Within DFT-r2SCAN, tetragonal Fe-Co-Ga compound FeCo2Ga4 (space group I4/mmm, no. 139) is found to have a density of 8.09 g/cm³, an energy above competing phases of 78 meV/atom, a cohesive energy of 3.76 eV/atom and a states at Fermi level of 0.30 per eV per atom.
Within r2SCAN+U, Mg3Mn2O6 (space group C2/m) is found to have a density of 4.06 g/cm³ and an energy above competing phases of 28 meV/atom.